We ran r2SCAN meta-GGA on orthorhombic W3HfB4 (Pmm2) and found that its bulk resistivity at room temperature is 21.7 μΩ-cm.
When orthorhombic WTi3N2 (Imm2) is calculated with DFT (PBEsol), the bulk resistivity at room temperature is 64.0 μΩ-cm.
When tetragonal PtRh2W3 (P4/mmm) is calculated with DFT (PBEsol), the bulk resistivity at room temperature is 11.6 μΩ-cm.
When ZrInSb2 (Amm2) is calculated with DFT (PBEsol), the bulk resistivity at room temperature is 20.1 μΩ-cm.
We ran DFT (PBEsol) on Sc2ZrPdCu2Al3 (Amm2) and found that its bulk resistivity at room temperature is 56.2 μΩ-cm.
When ScZnGaSi (Pmmm) is calculated with r2SCAN meta-GGA, the bulk resistivity at room temperature is 14.6 μΩ-cm.
When rhombohedral AlPd2La (R-3m) is calculated with DFT (PBEsol), the bulk resistivity at room temperature is 15.1 μΩ-cm.
We ran r2SCAN meta-GGA on cubic Au2Sr (Fd-3m) (constrained to the SrPd2 lattice) (remark: doubtful: two programs disagree under PBEsol) and found that its bulk resistivity at room temperature is 27.5 μΩ-cm.